{"formula": "Sn₄SbP₂", "sg": "No. 166", "case": "Bi(Sn) (6-fold site), 1 of 16 replaced", "xc": "PET-MAD-S 1.6 (machine-learned potential)", "energy of substitution [eV]": 0.10}
{"formula": "Y₄Ru₃Rh", "sg": "No. 123", "case": "Co(Ru) (site 2 of 3), 1 of 12 replaced", "xc": "GGA-PBEsol", "energy of substitution [eV]": 0.25}
{"formula": "H₃GaNF₃", "sg": "No. 5", "case": "Al(Ga), 1 of 6 replaced", "xc": "LDA", "remark": "doubtful: it includes the strain energy of another functional's geometry", "energy of substitution [eV]": -3.64}
{"formula": "Si", "sg": "Ia-3", "case": "Rh substituting for Si, 1 in 64", "xc": "r²SCAN", "remark": "doubtful", "energy of substitution [eV]": -0.37}